Crystal & Symmetry & Case & Method & Remark & Result \\
\hline
tetragonal TiMo₂Al₂ & P4/mbm & - & r2SCAN & - & density of states within about 0.2 eV of the Fermi level 0.325 states/eV per atom \\
Sr2Ag2Ge & C2/c & (010) surface, 11.9 Å film & SOGGA & - & density of states within about 0.2 eV of the Fermi level 0.453 states/eV per atom \\
BaAg2Al2 & P4/nmm & - & PBEsol & - & density of states within about 0.2 eV of the Fermi level 0.685 states/eV per atom; shear modulus (Hill average) 14.73 GPa; Young's modulus (Hill average) 40.75 GPa; elastic constant C11 93.09 GPa; elastic constant C12 27.26 GPa; elastic constant C13 54.39 GPa \\
tetragonal YScTe(100) surface & P4/nmm & 10.5 Å slab & PBEsol & - & density of states within about 0.2 eV of the Fermi level 0.926 states/eV per atom \\
trigonal TiMo₂RuN₄(112̄0) surface & P3̄m1 & 5.7 Å slab & r2SCAN & - & density of states within about 0.2 eV of the Fermi level 0.577 states/eV per atom \\
Cs2VCl4Br2 & I4/mmm & - & r²SCAN-L & - & density of states within about 0.2 eV of the Fermi level 0.578 states/eV per atom; spin polarisation near the Fermi level 100 %; largest spin moment on one atom 1.069 μB \\
tetragonal ordered InP₀.₂As₀.₈(110) surface & I4/mmm & 11.2 Å slab & optPBE-vdW & doubtful & density of states within about 0.2 eV of the Fermi level 0.595 states/eV per atom \\
monoclinic IrCo₃Te₈ & C2/m & two-dimensional (2D) nanosheet, 2-layer & r2SCAN & - & density of states within about 0.2 eV of the Fermi level 0.463 states/eV per atom \\